{"formula": "Li₂HgI₄", "sg": "I-42m, tetragonal", "case": "at 0.5 GPa", "xc": "r2SCAN meta-GGA", "εs": 6.8}
{"formula": "Cs₂Pd₂PtSe₄", "sg": "Fmmm, orthorhombic", "case": "+1.5% biaxial strain in the (010) plane, other dimensions held", "xc": "DFT (PBEsol)", "remark": "doubtful", "εs": 10.9}
{"formula": "indium(III) arsenate (InAsO₄)", "sg": "Cmcm, orthorhombic", "xc": "DFT (PBEsol)", "εs": 10.5}
{"formula": "Ca4P2ClI", "sg": "R-3m", "xc": "r²SCAN+D3(BJ)-ATM", "εs": 11.8}